First-principles data

Task: estimate the r2SCAN result for Bi14O20(SO4) (space group Cm).
Answer: m*_DOS (electrons) 1.0 m₀, effective conduction band density of states (300 K) 2.7e+19 per cm³, E_CB2 − E_CB1 0.22 eV, hole mass 12 m₀, hole density-of-states effective mass 8.3 m₀ and NV (300 K) 6e+20 per cm³

Q: What does HSE06 give for Bi12GeO20 (space group I23)?
A: The calculated band gap Eg is 3.62 eV.
In the lab, Bi12GeO20 (I23) shows a band gap of 3.2 eV (single crystal).

Task: estimate the r2SCAN result for Sm3WO6(BO3) (space group P63, no. 173) (remark: 4f levels left out).
Answer: linear pressure coefficient of Eg 4.7 meV/GPa, calculated band gap volume deformation potential -0.65 eV, calculated hydrostatic deformation potential of the lowest direct gap (dE/d ln V) -0.40 eV and bulk modulus of elasticity 139 GPa

Q: What does r2SCAN+rVV10 give for Cs2LiSrBr5 (space group Cmc21, no. 36)?
A: The hole effective mass along [100] is 3.7 m₀ and the mh* (∥ c) is 11 m₀.

Q: What does r2SCAN give for La2MgPt3Si4 (space group P-4m2, no. 115)?
A: The NN Pt–Si separation is 2.44 Å, the NN Mg–Si separation is 2.61 Å and the NN La–Si separation is 3.24 Å.

Task: estimate the r2SCAN shifted to the HSE06 gap result for zinc sulfate (space group Pmn21, no. 31).
Answer: RI (long-wavelength limit) 1.71, optical permittivity ε_opt 2.93, index of refraction n for 589 nm light 1.73, optical anisotropy Δn in the long-wavelength limit 0.022, Δn(589 nm) 0.022 and Abbe number (νd) 76
As measured, ZnSO4 (Pnma) has a refractive index of 1.658 (298 K).

Q: What does r2SCAN give for Zr2TiZnN (space group P4/mmm, no. 123)?
A: The DOS(EF) is 0.41 per eV per atom.

Task: estimate the r2SCAN+rVV10 result for Ba2CdThS5 (space group Cmc21, no. 36).
Answer: EFG tensor eigenvalue Vzz for Cd 15.1 ×10²¹ V/m², ηQ(Cd) 0.43, EFG tensor eigenvalue Vzz for Th 15.9 ×10²¹ V/m², ηQ(Th) 0.57, Th quadrupolar coupling constant CQ (absolute value) 1199 MHz and frequency of the uppermost Th NQR line 341 MHz

Q: What does r2SCAN give for SrEuSi2N4 (space group I-4, no. 82)?
A: The Eu atomic magnetic moment μ(Eu) is 6.76 μB.

Q: What does r2SCAN give for Ca3Ag2Ge4 (space group C2/m, no. 12)?
A: The average volume of calcium atoms by Bader partitioning is 14.5 Å³, the average volume of silver atoms by Bader partitioning is 25.5 Å³ and the average volume of germanium atoms by Bader partitioning is 27.5 Å³.

Task: estimate the r2SCAN+rVV10 result for Cs3AcU2Se6 (space group C2/m).
Answer: NN U–Se separation 2.98 Å, NN Ac–Se separation 3.11 Å and NN Cs–Se separation 3.56 Å

Q: What does r2SCAN give for La2Zr3Sn4 (space group P21/c)?
A: The La 5d PDOS per atom integrated over occupied states is 2.3, the La 5d-band center vs. EF (occupied states) is -1.92 eV, the La 4f PDOS per atom integrated over occupied states is 0.1, the La 4f-band center vs. EF (occupied states) is -1.38 eV, the Zr 4d PDOS per atom integrated over occupied states is 3.0 and the Zr 4d-band center vs. EF (occupied states) is -1.52 eV.

Q: What does r2SCAN give for Y2ScPtGa3Ge2 (space group Amm2, no. 38)?
A: The PDOS(EF) of yttrium 4d orbitals per eV per atom of Y is 0.63, the PDOS(EF) of scandium 3d orbitals per eV per atom of Sc is 0.75, the PDOS(EF) of platinum 5d orbitals per eV per atom of Pt is 0.36, the PDOS(EF) of gallium 4s orbitals per eV per atom of Ga is 0.10, the PDOS(EF) of gallium 4p orbitals per eV per atom of Ga is 0.27 and the PDOS(EF) of germanium 4s orbitals per eV per atom of Ge is 0.059.

Task: estimate the r2SCAN result for La2Al3Si2 (space group C2/m, no. 12).
Answer: reflectance at 450 nm 58 %, reflectance at 550 nm 58 %, reflectance at 633 nm 57 % and reflectance at 650 nm 57 %

Q: What does r2SCAN give for Sr3Au3Zn8 (space group C2/m, no. 12)?
A: The PDOS(EF) of strontium 4d orbitals per eV per atom of Sr is 0.68, the PDOS(EF) of gold 5d orbitals per eV per atom of Au is 0.052 and the PDOS(EF) of zinc 3d orbitals per eV per atom of Zn is 0.006.

Task: estimate the r2SCAN result for Ti4AuSnN2 (space group P-6m2, no. 187).
Answer: wavelength at the reflectance minimum 680 nm and minimum reflectance of the dip 51 %

Task: estimate the r2SCAN result for Y3Fe (space group Cmcm, no. 63).
Answer: bulk resistivity times mean free path along the axis where the product is largest 70.5 ×10⁻¹⁶ Ω m²

Task: estimate the r2SCAN+rVV10 result for C16H13BN2 (space group P21, no. 4).
Answer: electron effective mass at 2° from [101] 1.5 m₀, electron mass parallel to the b-axis 2.3 m₀ and electron effective mass at 2° from [10−1] 26 m₀

Q: What does r2SCAN give for Ir2ZnSi (space group Fm-3m, no. 225)?
A: The CIELAB lightness is 73, the a* is 1, the b* value is 3 and the C* (CIELAB color) is 3.

Q: What does r2SCAN give for CuAl6(PO4)4(OH)8·4H2O (space group P-1)?
A: The G is 61.2 GPa, the modulus of elasticity in tension is 148 GPa, the Poisson ratio is 0.21, the theoretical density is 2.95 g/cm^3, the bulk modulus of elasticity is 81.5 GPa and the universal anisotropic index is 0.48.
Experiment gives it a density of 2.927 g/cm³ (turquois, 298 K, X-ray diffraction).

Q: What does r2SCAN+U give for MgNi2O3 (space group P-3m1, no. 164)?
A: The EFG tensor eigenvalue Vzz for Mg is 0.152 ×10²¹ V/m², the ηQ(Mg) is 0.00, the Mg quadrupolar coupling constant CQ (absolute value) is 0.729 MHz, the frequency of the uppermost Mg NQR line is 0.219 MHz, the EFG tensor eigenvalue Vzz for Ni is 0.063 ×10²¹ V/m² and the ηQ(Ni) is 0.00.

Task: estimate the r2SCAN+rVV10 result for C18H20 (space group P-1, no. 2).
Answer: C 2p PDOS per atom integrated over occupied states 3.1, centroid of the occupied C 2p PDOS (E_VBM = 0) -4.45 eV, H 1s PDOS per atom integrated over occupied states 0.7 and centroid of the occupied H 1s PDOS (E_VBM = 0) -5.04 eV

Task: estimate the r2SCAN+U+rVV10 result for FrMnBr3 (space group P63/mmc, no. 194).
Answer: volume scaling exponent of the magnetic moment 0.05 and bulk modulus of elasticity 17.9 GPa

Q: What does r2SCAN+U give for Co(BF4)F (space group C2/c, no. 15)?
A: The stiffness matrix element C44 is 6.0 GPa, the stiffness matrix element C55 is 31.9 GPa, the stiffness matrix element C66 is 8.0 GPa, the stiffness matrix element C15 is 4.6 GPa, the stiffness matrix element C25 is 10.4 GPa and the stiffness matrix element C35 is -14.7 GPa.

Q: What does r2SCAN+rVV10 give for C13H12N4O2 (space group P21/m, no. 11)?
A: The electron effective mass at 22° from [101] is 1.2 m₀, the electron mass parallel to the b-axis is 2.5 m₀ and the electron effective mass at 3° from [10−1] is 3.0 m₀.

Q: What does r2SCAN+rVV10 give for La6BiSb2Se3 (space group C2/m, no. 12)?
A: The Fermi-level density of states g(EF) in the presence of SOC is 0.45 per eV per atom.

Task: estimate the r2SCAN+rVV10 result for K2HgSnTe2Se2 (space group Fmm2, no. 42).
Answer: NN Sn–Se separation 2.56 Å, NN Hg–Se separation 2.76 Å, NN Sn–Te separation 2.78 Å and NN K–Se separation 3.49 Å

Q: What does r2SCAN give for Sr2Cu4InGe3 (space group P-4m2, no. 115)?
A: The Ge 4s PDOS per atom integrated over occupied states is 1.6, the Ge 4s-band center vs. EF (occupied states) is -8.47 eV, the Ge 4p PDOS per atom integrated over occupied states is 3.5 and the Ge 4p-band center vs. EF (occupied states) is -2.66 eV.

Task: estimate the r2SCAN+rVV10 result for Tl6I5Br (space group C2/m, no. 12).
Answer: centroid of the occupied Br 4p PDOS (E_VBM = 0) -2.21 eV

Q: What does r2SCAN+U+rVV10 shifted to the HSE06 gap give for Rb3K3CrCl8 (space group C2/m, no. 12)?
A: The RI (long-wavelength limit) is 1.53, the optical permittivity ε_opt is 2.33, the index of refraction n for 589 nm light is 1.54, the optical anisotropy Δn in the long-wavelength limit is 0.016, the Δn(589 nm) is 0.017 and the Abbe number (νd) is 52.

Task: estimate the r2SCAN result for InGa6Al (space group P4/mmm).
Answer: unscreened plasma frequency 10.12 eV, vF,rms 14.4 ×10⁵ m/s, resistivity–mean free path product (ρλ) 7.18 ×10⁻¹⁶ Ω m², ħω_p,min 9.85 eV, ωp,max 10.24 eV and figure of merit ρλ along the optimal transport axis 7.03 ×10⁻¹⁶ Ω m²

Q: What does r2SCAN give for Na2Ba4W2O11 (space group Amm2)?
A: The mh* (∥ c) is 4.6 m₀, the m*h,b is 5.7 m₀ and the hole effective mass along [100] is 13 m₀.